DFT results

Formula & Case & Theory & Minimum Cu-N distance to the leaving ligand in the reactant [Å] & Longest Cu-N(leaving ligand) distance in the reactant geometry [Å] & Cumulative Wiberg-Mayer bond order of the leaving ligand to the remaining fragment & Bader charge of the leaving ligand in the reactant [e] & De (frozen fragment geometries) [kJ mol⁻¹] \\
\hline
the gas-phase reaction Cu(iPr-amd)2 → Cu(iPr-amd) + iPr-amd & iPr-amd: N,N'-diisopropylacetamidinato & PBE0-D3(BJ) & 1.982 & 2.010 & 0.65 & -0.54 & 334 \\